{"compound": "Sr4Bi2O", "space_group": "I4/mmm", "system": "holes", "method": "HSE06 with spin–orbit coupling", "thermoelectric power (TEP) at room temperature with doping of 1e+18 per cubic centimetre [μV/K]": 368, "thermoelectric power (TEP) at room temperature with doping of 1e+19 per cubic centimetre [μV/K]": 196, "thermoelectric power (TEP) at room temperature with doping of 1e+20 per cubic centimetre [μV/K]": 78}
{"compound": "CuAuIn2Se4", "space_group": "I-42m, no. 121", "method": "r2SCAN with spin–orbit coupling", "remark": "The undoped crystal's own electrons and holes change the coefficient by 10 μV/K or more up to 10¹⁹ per cm³ at 300 K, up to 10²⁰ at 600 K and up to 10²⁰ at 900 K, and the second set's often at heavier doping and lower temperature too. Those values, of which some even have their sign reversed, hang on the gap, and on giving electrons and holes the same relaxation time. r2SCAN usually makes a gap too narrow. HSE06 gives these bands a gap of 0.22 eV", "undoped conductivity σ along lattice vector a divided by scattering time τ at room temperature [×10¹⁸ per Ω m s]": 0.98, "undoped conductivity σ along lattice vector a divided by scattering time τ at 600 K [×10¹⁸ per Ω m s]": 2.5, "undoped conductivity σ along lattice vector a divided by scattering time τ at 900 K [×10¹⁸ per Ω m s]": 4.6, "intrinsic c-axis conductivity normalised by the relaxation time τ at room temperature [×10¹⁸ per Ω m s]": 0.80, "intrinsic c-axis conductivity normalised by the relaxation time τ at 600 K [×10¹⁸ per Ω m s]": 2.4, "intrinsic c-axis conductivity normalised by the relaxation time τ at 900 K [×10¹⁸ per Ω m s]": 4.4}
{"compound": "WAlB MAB phase", "method": "PBEsol with spin–orbit coupling", "free-carrier plasma frequency [eV]": 3.2, "root mean square electron velocity on the Fermi surface [×10⁶ m/s]": 0.49, "Allen–Dynes logarithmically averaged phonon energy [meV]": 24, "Allen–Dynes root-mean-square phonon frequency ω_2 [meV]": 36, "EPC constant λ × second moment of the phonon energy ⟨ω²⟩ [meV²]": 330, "phonon energy ħω where cumulative λ(ω) reaches λ/2 [meV]": 20}
{"compound": "YbAgO2", "space_group": "R-3m", "method": "r2SCAN", "phonon cut-off frequency ν_max [cm⁻¹]": 644, "highest LO phonon frequency at Γ [cm⁻¹]": 618, "phonon band centre [cm⁻¹]": 270, "Debye temperature from the first moment of the phonon density of states [K]": 518, "largest gap in the phonon spectrum [cm⁻¹]": 85, "zero-point energy correction [meV/atom]": 50.2}